{"formula": "pristine Ru(0001)", "case": "reaction Ta(NMe2)5 → Ta(NMe2)4* + NMe2* (Ta(NMe2)5 = pentakis(dimethylamido)tantalum) at a full inhibitor layer of (dimethylamino)trimethylsilane (bound by SiMe3(NMe2) → SiC5H14N* + ½ H2; 1.9 per nm²), less one molecule per cell,, 1.57 nm² cell", "xc": "r2SCAN+rVV10", "remark": "an unconfirmed saddle", "reacting Ta-N distance at the transition state [Å]": 2.69, "reacting Ta-Ru distance at the transition state [Å]": 3.16, "reacting N-Ru distance at the transition state [Å]": 2.17}